Calculated properties

Task: estimate the MACE-MPA-0 (machine-learned potential) result for U2RhC2 (I4/mmm) (remark: without LO-TO splitting).
Answer: top zone-centre optical mode 486 cm-1

Q: What does r2SCAN meta-GGA give for Cs2PbHgCl6 (P4/mmm, no. 123) (ordered P4/mmm structure with 33% unlike-atom pairs)?
A: The relative energy vs. Fm-3m ordering is 7.493 meV per atom.

Q: What does PET-MAD-S 1.6+D3(BJ) (machine-learned potential) give for Ag2TeI6 (R-3, no. 148)?
A: The V/N is 35.3 Å³/atom.

Task: estimate the PET-OMAD-S (machine-learned potential) result for ZnInAlTe4 (I-4, no. 82).
Answer: B0 29 GPa

Q: What does WC give for YScSb (P4/nmm) (remark: without LO-TO splitting)?
A: The top zone-centre optical mode is 253 cm-1.

Q: What does PET-OMAD-S (machine-learned potential) give for ScAl2Ga2N5 (Imm2, no. 44)?
A: The polycrystalline shear modulus in the Voigt-Reuss-Hill approximation is 76.15 GPa, the aggregate Young's modulus Y (VRH) is 199.8 GPa, the polycrystalline Poisson's ratio ν (Hill average) is 0.312, the aggregate compressional wave velocity VP is 7.922 km/s, the speed of sound (shear waves, polycrystal) is 4.142 km/s and the Debye temperature derived from elastic moduli is 610.5 K.

Task: estimate the MS1 result for C7H4BrNO (P21, no. 4) (remark: doubtful: it includes the strain energy of another functional's geometry).
Answer: E_form -0.01 eV per atom

Q: What does PET-OMat-S (machine-learned potential) give for CoW3 (Fm-3m, no. 225)?
A: The V/N is 15.0 Å³/atom.

Task: estimate the DFT (PBEsol) result for Ba2InO3Br (P4/nmm, no. 129).
Answer: V/N 19.7 Å³/atom

Task: estimate the SCAN result for MgLaLuO4 (Aem2, no. 39) (remark: doubtful).
Answer: hole effective mass (harmonic mean over directions) 1.859 m_0

Q: What does DFT (PBEsol) give for AgInS2 (R-3m, no. 166) (P = 8 GPa)?
A: The calculated band gap Eg is 0.00 eV.
When AgInS2 (phase not stated) at ambient pressure is measured, the band gap is 1.95 eV.

Task: estimate the PBEsol+D3(BJ) result for Ba2ZnO3 (Immm, no. 71) (-1% [100] uniaxial strain).
Answer: strain energy 0.546 meV per atom and applied uniaxial stress (σ > 0 for tension) -1.052 GPa

Q: What does DFT (PBEsol) give for CaNbS3 (Pm-3m, no. 221)?
A: The V/N is 21.7 Å³/atom.

Task: estimate the DFT-LDA result for AgAlO2 (P63/mmc) (-1.2% biaxial strain in the (11-20) plane).
Answer: strain energy 4.771 meV per atom and mean in-plane stress (negative in compression) -6.007 GPa

Q: What does MACE-MPA-0 (machine-learned potential) give for Ir7Al3 (C2/m, no. 12)?
A: The B0 is 304 GPa.

Q: What does r2SCAN meta-GGA give for Pt2Si3 (P63/mmc) (+1% uniaxial strain along [11-20])?
A: The average DOS within approximately ±0.2 eV of the Fermi level is 0.253 states/eV per atom, the strain energy is 0.547 meV per atom and the applied uniaxial stress (σ > 0 for tension) is 1.162 GPa.